Calculated properties

Q: What does r2SCAN+rVV10 give for ZrO₂:Gd (Pca2₁, 18.8% cation-site substitution, 4.69% of O sites vacant for charge balance) (unstressed, one Zr₂₆Gd₆O₆₁ SQS, uniform polarization inversion, polar → tetragonal → reversed polar) (remark: not checked against measurements; the polar phase is strongly distorted; a more distorted form of the stress-free polar phase is lower; the tetragonal structure is distorted; the reversed state isn't stable)?
A: The activation energy to reach the tetragonal phase is 5.0 meV per formula unit.

Task: estimate the r2SCAN+rVV10 result for ZrO₂:Sm (Pca2₁, 12.5% cation-site substitution, 3.12% of O sites vacant for charge balance) (unstressed, one Zr₂₈Sm₄O₆₂ SQS, uniform polarization inversion, polar → tetragonal → reversed polar) (remark: not checked against measurements; a more distorted form of the stress-free polar phase is lower; the tetragonal structure is distorted; the reversed state isn't stable).
Answer: activation energy to reach the tetragonal phase 5.2 meV per formula unit

Task: estimate the HSE06 on r2SCAN+rVV10 geometries result for polar orthorhombic (Pca21) HfO2 with Gd on 12.5% of the cation sites, Ce on 6.25% of the cation sites and compensating vacancies on 3.12% of the O sites (stress-free, one quasi-random Hf26Gd4Ce2O62 cell, uniform polarization reversal through the tetragonal structure) (remark: not checked against measurements; the polar phase is strongly distorted; the tetragonal structure is distorted; the reversed state isn't stable).
Answer: activation energy to reach the tetragonal phase 13.8 meV per formula unit

Task: estimate the HSE06 on r2SCAN+rVV10 geometries result for polar orthorhombic (Pca21) Hf0.5Zr0.5O2 with N on 6.25% of the anion sites and compensating vacancies on 3.12% of the O sites (stress-free, one quasi-random Hf16Zr16O58N4 cell, uniform polarization reversal through the tetragonal structure) (remark: not checked against measurements; the reversed state isn't stable).
Answer: activation energy to reach the tetragonal phase 19.8 meV per formula unit

Task: estimate the r2SCAN+rVV10 result for HfO₂:Mg (Pca2₁, 9.38% cation-site substitution, 4.69% of O sites vacant for charge balance) (unstressed, one Hf₂₉Mg₃O₆₁ SQS, uniform polarization inversion, polar → tetragonal → reversed polar) (remark: not checked against measurements; the tetragonal structure is distorted; the reversed state isn't stable).
Answer: activation energy to reach the tetragonal phase 26.7 meV per formula unit

Q: What does r2SCAN+rVV10 give for polar orthorhombic (Pca2_1) Hf₀.₅Zr₀.₅O₂, Y on 6.25% of cation sites, Gd on 6.25% of cation sites, compensating O vacancies on 3.12% of O sites (unstressed, one Hf₁₄Zr₁₄Y₂Gd₂O₆₂ SQS, uniform polarization inversion, polar → tetragonal → reversed polar) (remark: not checked against measurements; the tetragonal structure is distorted; the reversed state isn't stable)?
A: The activation energy to reach the tetragonal phase is 24.2 meV per formula unit.

Task: estimate the r2SCAN+rVV10 result for polar orthorhombic (Pca2_1) HfO₂, La on 12.5% of cation sites, Ge on 6.25% of cation sites, compensating O vacancies on 3.12% of O sites (unstressed, one Hf₂₆La₄Ge₂O₆₂ SQS, uniform polarization inversion, polar → tetragonal → reversed polar) (remark: not checked against measurements; the polar phase is strongly distorted; the tetragonal structure is distorted; the reversed state isn't stable).
Answer: activation energy to reach the tetragonal phase 25.6 meV per formula unit

Q: What does r2SCAN+rVV10 give for Hf₀.₅Zr₀.₅O₂:Pb (Pca2₁, 6.25% cation-site substitution, 3.12% of O sites vacant for charge balance) (unstressed, one Hf₁₅Zr₁₅Pb₂O₆₂ SQS, uniform polarization inversion, polar → tetragonal → reversed polar) (remark: not checked against measurements; the tetragonal structure is distorted; the reversed state isn't stable)?
A: The activation energy to reach the tetragonal phase is 42.5 meV per formula unit.

Task: estimate the r2SCAN+rVV10 result for polar orthorhombic (Pca2_1) Hf₀.₅Zr₀.₅O₂, Gd on 6.25% of cation sites, Ga on 6.25% of cation sites, compensating O vacancies on 3.12% of O sites (unstressed, one Hf₁₄Zr₁₄Gd₂Ga₂O₆₂ SQS, uniform polarization inversion, polar → tetragonal → reversed polar) (remark: not checked against measurements; the reversed state isn't stable).
Answer: activation energy to reach the tetragonal phase 10.4 meV per formula unit

Task: estimate the r2SCAN+rVV10 result for polar orthorhombic (Pca21) ZrO2 with La on 12.5% of the cation sites and compensating vacancies on 3.12% of the O sites, with the dopants filling adjacent cation planes in turn, normal to the polar phase's a axis (stress-free, Zr28La4O62 cell, uniform polarization reversal through the tetragonal structure) (remark: not checked against measurements; a more distorted form of the stress-free polar phase is lower; the tetragonal structure is distorted; the reversed state isn't stable).
Answer: activation energy to reach the tetragonal phase 16.3 meV per formula unit

Task: estimate the r2SCAN+rVV10 result for Ga/Ta co-substituted Pca2₁ ZrO₂ (Ga on 12.5% of cation sites, Ta on 12.5% of cation sites) (unstressed, one Zr₂₄Ga₄Ta₄O₆₄ SQS, uniform polarization inversion, polar → tetragonal → reversed polar) (remark: not checked against measurements; the reversed state isn't stable).
Answer: activation energy to reach the tetragonal phase 4.1 meV per formula unit

Task: estimate the r2SCAN+rVV10 result for ZrO₂:Sr (Pca2₁, 3.12% cation-site substitution, 1.56% of O sites vacant for charge balance) ((111) layer under equibiaxial strain of +3%, one Zr₃₁SrO₆₃ special quasi-random cell, domain-wall-free polarization reversal through the tetragonal phase) (remark: not checked against measurements; the tetragonal structure is distorted; the reversed state isn't stable).
Answer: activation energy to reach the tetragonal phase 9.9 meV per formula unit

Q: What does HSE06 on r2SCAN+rVV10 geometries give for polar orthorhombic (Pca2_1) Hf₀.₅Zr₀.₅O₂, La on 12.5% of cation sites, Ce on 6.25% of cation sites, compensating O vacancies on 3.12% of O sites (unstressed, one Hf₁₃Zr₁₃La₄Ce₂O₆₂ SQS, uniform polarization inversion, polar → tetragonal → reversed polar) (remark: not checked against measurements; the polar phase is strongly distorted; the tetragonal structure is distorted; the reversed state isn't stable)?
A: The activation energy to reach the tetragonal phase is 7.5 meV per formula unit.